hydrogen at an interstitial site near the junction of monoclinic-phase HfO₂(001) and amorphous SiO₂ (1.5 Å deep in the amorphous SiO₂ measured from interface #1, number of bonds: 1 to O for charge +1 e, 1 to Si for charge -1 e) was studied in HISS (remark: one site in one model; a metastable level in HSE06; the H stays a proton, with its electrons on the stack's own atoms; the same calculation in HSE06 missed its lab check), where its E(+1/0) − E_v, m-HfO₂ equals 5.94 eV and its E(0/-1) − E_v, m-HfO₂ equals 3.51 eV.